Simulation summary

Compound	Case	Functional	Remark	Result
aqueous GeH$_{2}$(SiH$_{3}$)-SiH$_{3}$ + HF + H$_{3}$O⁺ reaction (Ge–Si cleavage, SiGe cluster model)	3 further explicit waters, etchant at 1 mol/L, its parts already together, dissociative path	PBE0-D3(BJ)/SMD//B3LYP-D4	this method missed its lab check; the change with temperature is unreliable; ωB97M-V's barriers for Ge and SiGe are far above those from measured etch rates	log10 of the reaction rate per bond in 1/s from the Eyring equation at 80 °C with the preassociated etchant complex at 1 M -15.9
the aqueous cleavage of the Si-O bond of Si(CH3)2(OH)-OSiH3 (a cluster model of a low-k organosilicate) by HF with H3PO4	3 further explicit waters, etchant at 1 mol/L, its parts already together, associative path	LC-ωPBE-D3(BJ)/SMD//B3LYP-D4	this method missed its lab check; the change with temperature is unreliable	log10 of the reaction rate per bond in 1/s from the Eyring equation at 80 °C with the preassociated etchant complex at 1 M 0.2; log10 of the reaction rate per bond in 1/s from the Eyring equation at 160 °C with the preassociated etchant complex at 1 M 0.6